DFT results

formula & space group & system & method & remark & result \\
\hline
ZnInGaO$_{4}$ (IGZO) & R3m & substitutional nitrogen impurity at the oxygen site, ordered model, (3 Ga + 1 Zn)-coordinated O site, neutral, 1 unpaired electron, 1e20 defects/cm³, averaged over directions & PBEsol (partly with r²SCAN force constants) + T-matrix and Boltzmann transport & the same calculation in r2SCAN missed its lab check; leaves out scattering by the defect's spin or reorientation; the real, disordered material conducts heat much less well & κ$_{lat}$ at 300 K with the defects modeled as pure mass disorder 23.2 W m⁻¹ K⁻¹; lattice thermal conductivity at 300 K with defect scattering from force-constant changes only 22.4 W m⁻¹ K⁻¹ \\
GaAs (gallium monoarsenide) & - & substitutional aluminum impurity at the gallium site, neutral, 1e20 defects/cm³ & r²SCAN + T-matrix and Boltzmann transport & this method missed its lab check & κ$_{lat}$ at 300 K with the defects modeled as pure mass disorder 37.4 W m⁻¹ K⁻¹; lattice thermal conductivity at 300 K with defect scattering from force-constant changes only 42.1 W m⁻¹ K⁻¹ \\
4H-carborundum & - & substitutional oxygen impurity at the carbon site, 4H polytype, hexagonal (h) C site, charge +2, no free-carrier scattering, 1e20 defects/cm³, averaged over directions & HSE06 (partly with r²SCAN force constants) + T-matrix and Boltzmann transport & the same calculation in r2SCAN missed its lab check on dopants that give free carriers; the defect's scattering is probably a little low & lattice thermal conductivity at 300 K with a boundary scattering length of 20 nm 27.7 W m⁻¹ K⁻¹; lattice thermal conductivity at 300 K with a boundary scattering length of 100 nm 64.2 W m⁻¹ K⁻¹; lattice thermal conductivity at 300 K with a boundary scattering length of 1000 nm 126 W m⁻¹ K⁻¹ \\
C & Fd-3m & Zr on C's site, neutral, 1e20 defects/cm³ & PBEsol (partly with r²SCAN force constants) + T-matrix and Boltzmann transport & the same calculation in r2SCAN missed its lab check; from a small supercell, whose images affect the defect strongly & κ$_{lat}$ at 300 K with the defects modeled as pure mass disorder 565 W m⁻¹ K⁻¹; lattice thermal conductivity at 300 K with defect scattering from force-constant changes only 719 W m⁻¹ K⁻¹ \\
baddeleyite (zirconium(IV) oxide) & - & vacancy on the Zr sublattice, charge -4, no free-carrier scattering, 1e20 defects/cm³, averaged over directions & HSE06 (partly with r²SCAN force constants) + T-matrix and Boltzmann transport & the same calculation in r2SCAN missed its lab check on dopants that give free carriers; the defect's scattering is probably a little low; the change in the bonds probably reaches beyond the atoms calculated; the host's anharmonic force constants fit less well than usual; a lower structure may have been missed; this charge state may not be the stable one & lattice thermal conductivity at 300 K with a boundary scattering length of 20 nm 3.88 W m⁻¹ K⁻¹; lattice thermal conductivity at 300 K with a boundary scattering length of 100 nm 5.04 W m⁻¹ K⁻¹; lattice thermal conductivity at 300 K with a boundary scattering length of 1000 nm 6.41 W m⁻¹ K⁻¹ \\
cubic boron monophosphide & - & carbon interstitial, charge +1, 1 unpaired electron, no free-carrier scattering, 1e20 defects/cm³ & HSE06 (partly with r²SCAN force constants) + T-matrix and Boltzmann transport & the same calculation in r2SCAN missed its lab check on dopants that give free carriers; leaves out scattering by the defect's spin or reorientation; from a small supercell, whose images affect the defect strongly & lattice thermal conductivity at 300 K with a boundary scattering length of 20 nm 27.5 W m⁻¹ K⁻¹; lattice thermal conductivity at 300 K with a boundary scattering length of 100 nm 61.1 W m⁻¹ K⁻¹; lattice thermal conductivity at 300 K with a boundary scattering length of 1000 nm 107 W m⁻¹ K⁻¹ \\
zinc-blende InP & F-43m & Au on In's site, neutral, 2 unpaired electrons, 1e20 defects/cm³ & PBEsol (partly with r²SCAN force constants) + T-matrix and Boltzmann transport & the same calculation in r2SCAN missed its lab check; leaves out scattering by the defect's spin or reorientation; from a small supercell, whose images affect the defect strongly; sensitive to a small gap between the defect's levels & lattice thermal conductivity at 300 K with a boundary scattering length of 20 nm 3.04 W m⁻¹ K⁻¹; lattice thermal conductivity at 300 K with a boundary scattering length of 100 nm 5.52 W m⁻¹ K⁻¹; lattice thermal conductivity at 300 K with a boundary scattering length of 1000 nm 8.51 W m⁻¹ K⁻¹ \\
c-boron nitride & - & phosphorus interstitial, charge +1, no free-carrier scattering & HSE06 (partly with r²SCAN force constants) + T-matrix and Boltzmann transport & the same calculation in r2SCAN missed its lab check on dopants that give free carriers; the defect's scattering is probably a little low & lattice thermal conductivity (LTC) with 1 × 10^17 defects/cm^3 at T = 300 K 900 W m⁻¹ K⁻¹; lattice component of the thermal conductivity at 300 K with 1 × 10¹⁸ defects per cm³ 862 W m⁻¹ K⁻¹; phonon thermal conductivity at 300 K and a defect density of 1 × 10¹⁹ cm⁻³ 642 W m⁻¹ K⁻¹; k$_{ph}$ (300 K, defect conc. 1e20 cm⁻³) 262 W m⁻¹ K⁻¹ \\
sapphire (aluminum(III) oxide) & - & substitutional phosphorus impurity at the oxygen site, neutral, 1 unpaired electron, 1e20 defects/cm³, averaged over directions & PBEsol (partly with r²SCAN force constants) + T-matrix and Boltzmann transport & the same calculation in r2SCAN missed its lab check; leaves out scattering by the defect's spin or reorientation & lattice thermal conductivity at 300 K with a boundary scattering length of 20 nm 10.2 W m⁻¹ K⁻¹; lattice thermal conductivity at 300 K with a boundary scattering length of 100 nm 15.7 W m⁻¹ K⁻¹; lattice thermal conductivity at 300 K with a boundary scattering length of 1000 nm 22.9 W m⁻¹ K⁻¹ \\
AlN (aluminium nitride) & - & substitutional oxygen impurity at the nitrogen site, charge -1, O relaxed off the site, no free-carrier scattering, averaged over directions & HSE06 (partly with r²SCAN force constants) + T-matrix and Boltzmann transport & the same calculation in r2SCAN missed its lab check on dopants that give free carriers; the defect's scattering is probably a little low & lattice thermal conductivity (LTC) with 1 × 10^17 defects/cm^3 at T = 300 K 338 W m⁻¹ K⁻¹; lattice component of the thermal conductivity at 300 K with 1 × 10¹⁸ defects per cm³ 324 W m⁻¹ K⁻¹; phonon thermal conductivity at 300 K and a defect density of 1 × 10¹⁹ cm⁻³ 260 W m⁻¹ K⁻¹; k$_{ph}$ (300 K, defect conc. 1e20 cm⁻³) 115 W m⁻¹ K⁻¹; 300 K lattice thermal conductivity at a defect density of 1E21 cm-3 27.7 W m⁻¹ K⁻¹ \\
cubic BAs & F-43m & interstitial F, charge -1, no free-carrier scattering & HSE06 (partly with r²SCAN force constants) + T-matrix and Boltzmann transport & the same calculation in r2SCAN missed its lab check on dopants that give free carriers & lattice thermal conductivity (LTC) with 1 × 10^17 defects/cm^3 at T = 300 K 1610 W m⁻¹ K⁻¹; lattice component of the thermal conductivity at 300 K with 1 × 10¹⁸ defects per cm³ 1500 W m⁻¹ K⁻¹; phonon thermal conductivity at 300 K and a defect density of 1 × 10¹⁹ cm⁻³ 957 W m⁻¹ K⁻¹; k$_{ph}$ (300 K, defect conc. 1e20 cm⁻³) 308 W m⁻¹ K⁻¹; 300 K lattice thermal conductivity at a defect density of 1E21 cm-3 99.1 W m⁻¹ K⁻¹ \\
zinc-blende InAs & F-43m & Te on As's site, charge +1, no free-carrier scattering, 1e20 defects/cm³ & HSE06 (partly with r²SCAN force constants) + T-matrix and Boltzmann transport & the same calculation in r2SCAN missed its lab check on dopants that give free carriers; the defect's scattering is probably a little low & lattice thermal conductivity at 300 K with a boundary scattering length of 20 nm 3.08 W m⁻¹ K⁻¹; lattice thermal conductivity at 300 K with a boundary scattering length of 100 nm 6.50 W m⁻¹ K⁻¹; lattice thermal conductivity at 300 K with a boundary scattering length of 1000 nm 12.8 W m⁻¹ K⁻¹ \\
monoclinic HfO2 & P21/c & Al on Hf's site, charge -1, no free-carrier scattering, 1e20 defects/cm³, averaged over directions & r²SCAN + T-matrix and Boltzmann transport & this method missed its lab check on dopants that give free carriers; the defect's scattering is probably a little low; the host's anharmonic force constants fit less well than usual & lattice thermal conductivity at 300 K with a boundary scattering length of 20 nm 4.77 W m⁻¹ K⁻¹; lattice thermal conductivity at 300 K with a boundary scattering length of 100 nm 7.19 W m⁻¹ K⁻¹; lattice thermal conductivity at 300 K with a boundary scattering length of 1000 nm 9.92 W m⁻¹ K⁻¹ \\
MgO (magnesium monoxide) & - & substitutional tin impurity at the magnesium site, neutral, 1e20 defects/cm³ & HSE06 (partly with r²SCAN force constants) + T-matrix and Boltzmann transport & the same calculation in r2SCAN missed its lab check & lattice thermal conductivity at 300 K with a boundary scattering length of 20 nm 15.4 W m⁻¹ K⁻¹; lattice thermal conductivity at 300 K with a boundary scattering length of 100 nm 22.5 W m⁻¹ K⁻¹; lattice thermal conductivity at 300 K with a boundary scattering length of 1000 nm 29.0 W m⁻¹ K⁻¹ \\
GaP (gallium monophosphide) & - & substitutional oxygen impurity at the phosphorus site, charge +1, no free-carrier scattering, 1e20 defects/cm³ & r²SCAN + T-matrix and Boltzmann transport & this method missed its lab check on dopants that give free carriers & κ$_{lat}$ at 300 K with the defects modeled as pure mass disorder 99.6 W m⁻¹ K⁻¹ \\
Si (elemental silicon) & - & silver at a substitutional site, charge +1, no free-carrier scattering & r²SCAN + T-matrix and Boltzmann transport & this method missed its lab check on dopants that give free carriers; may not be converged in the phonon mesh; rough, as its electronic state depends on the k-points; sensitive to a small gap between the defect's levels & lattice thermal conductivity (LTC) with 1 × 10^17 defects/cm^3 at T = 300 K 162 W m⁻¹ K⁻¹; lattice component of the thermal conductivity at 300 K with 1 × 10¹⁸ defects per cm³ 146 W m⁻¹ K⁻¹; phonon thermal conductivity at 300 K and a defect density of 1 × 10¹⁹ cm⁻³ 101 W m⁻¹ K⁻¹; k$_{ph}$ (300 K, defect conc. 1e20 cm⁻³) 40.4 W m⁻¹ K⁻¹ \\
β-gallium sesquioxide & - & substitutional zirconium impurity at the gallium site, octahedral Ga site, charge +1, no free-carrier scattering, 1e20 defects/cm³, axes b < c < a & PBEsol (partly with r²SCAN force constants) + T-matrix and Boltzmann transport & the same calculation in r2SCAN missed its lab check on dopants that give free carriers; the defect's scattering is probably a little low & lattice thermal conductivity along the a axis at 300 K 11.1 W m⁻¹ K⁻¹; κ$_{ph}$ (∥ b, T = 300 K) 18.4 W m⁻¹ K⁻¹; κ$_{lat}$ normal to the ab plane at 300 K 14.1 W m⁻¹ K⁻¹ \\
ZnO (zinc monoxide) & - & averaged over directions & PBEsol (partly with r²SCAN force constants) + Boltzmann transport (3- and 4-phonon scattering) & not checked against measurements & κ$_{ph}$ at 300 K for monoisotopic material 51.3 W m⁻¹ K⁻¹ \\
zinc-blende aluminum monophosphide & - & substitutional yttrium impurity at the aluminum site, neutral, 1e20 defects/cm³ & PBEsol (partly with r²SCAN force constants) + T-matrix and Boltzmann transport & the same calculation in r2SCAN missed its lab check; from a small supercell, whose images affect the defect strongly & κ$_{lat}$ at 300 K with the defects modeled as pure mass disorder 45.9 W m⁻¹ K⁻¹; lattice thermal conductivity at 300 K with defect scattering from force-constant changes only 41.7 W m⁻¹ K⁻¹ \\